Simulation summary

At the r2SCAN and r2SCAN+rVV10 level, AuLaS2SeSr (space group Cmcm) shows a highest polar longitudinal frequency of 272 cm-1.
At the r²SCAN level, SSb3Sc5 (space group P63/mcm) shows a highest phonon frequency of 378 cm-1, a mean phonon frequency of 172 cm-1, a Debye temperature of the mean phonon frequency of 330 K, a widest phonon gap of 0 cm-1, a zero point energy of 32.0 meV/atom and an isochoric specific heat at 298 K of 0.338 J/(g K).
At the r²SCAN level, Fe2SSe3 (space group Pm) (remark: signs depend on the cell's orientation) shows a piezoelectric stress coefficient (e11) of 0.03 C/m², a piezoelectric stress coefficient (e12) of 0.18 C/m², a piezoelectric stress coefficient (e13) of 0.06 C/m², a piezoelectric stress coefficient (e15) of 0.05 C/m², a piezoelectric stress coefficient (e24) of 0.04 C/m² and a piezoelectric stress coefficient (e26) of 0.03 C/m².
According to r²SCAN, Si4Zr5 (space group P41212) has a phonon energy below which half of the resistivity at 77 K lies of 17 meV.
At the r²SCAN level, Na3Sc(BO3)2 (space group P21/c) shows a rms displacement at 298 K (B, a) of 0.075 Å, a rms displacement at 298 K (B, b) of 0.079 Å, a rms displacement at 298 K (B, c) of 0.090 Å, a rms displacement at 298 K (O, a) of 0.103 Å, a rms displacement at 298 K (O, b) of 0.104 Å and a rms displacement at 298 K (O, c) of 0.130 Å.
According to r²SCAN, La3O6Sc (space group Cmc21) (600 K) has a frequency below which heat is carried (50%) of 48 cm-1 and a frequency below which heat is carried (90%) of 206 cm-1.
At the r2SCAN+U level, Mn3O14P4Sr (space group P21/c) (600 K) shows a cubic forces at classical thermal displacements percent of harmonic of 19, a four phonon percent of heat carrying phonons scattering of 13 and a tunnelling percent of conductivity of 41.
At the r²SCAN level, S2Tb (space group P21/c) (remark: 4f levels left out) shows a theoretical least direct gap of 1.39 eV.